Calculated properties

When the reaction CCHCHCC* → CHCC* + CHC* on Ru(10-15) is calculated with rev-vdW-DF2 (remark: this method missed its lab check), the activation barrier from the adsorbed reactant is 1.05 eV. When As on Si's site next to a vacancy of C in 4H-SiC (P63mc) (4H polytype, charge 0, spin 1/2, on the hexagonal site of Si and the quasi-cubic site of C, about Cs symmetry, nucleus: C with 4 Si at 1.87 to 1.91 Å, 4.8 Å from the atom with the most spin, mean of 2 alike) is calculated with HSE, the isotropic ¹³C hyperfine coupling a is 32.1 MHz, the axial ¹³C hyperfine coupling b (A∥ = a + 2b) is 3.55 MHz, the net spin on the atom (in its Voronoi cell) is 0.039 electrons, the net s spin on the atom (in its PAW sphere) is 0.005 electrons and the net p spin on the atom (in its PAW sphere) is 0.019 electrons. When the (10-10)-oriented 180° domain wall in Al0.583Lu0.417N with the wurtzite structure (the zigzag inversion boundary IDB*, one random arrangement of 216 sites) is calculated with r²SCAN+rVV10, the lattice constant a (of a single domain) is 3.369 Å and the lattice constant c (of a single domain) is 5.117 Å. When the reaction O-[C2H6ClSi]* + Ru(EtCp)2 → O-Ru(EtCp)* + [C2H6ClSi]EtCp (Ru(EtCp)2 = bis(ethylcyclopentadienyl)ruthenium) at a full inhibitor layer of dichlorodimethylsilane (bound by SiMe2Cl2 + H* → SiC2H6Cl* + HCl; 2.8 per nm²), less one molecule per cell, on amorphous SiO2 with 4.1 OH per 100 Å² of surface (1.45 nm² cell, gas at 10 Pa) is calculated with transition-state theory on r²SCAN+rVV10 (remark: not checked against measurements; from a constrained structure, not a true saddle; one patch of a glass that a learned potential made; the slab has a lower form; with estimated vibrations), the log10 of the prefactor of the reaction from the adsorbed state in s⁻¹ (250 °C) is 11.1 and the log10 of the rate constant of the reaction from the adsorbed state in s⁻¹ (250 °C) is -17.3.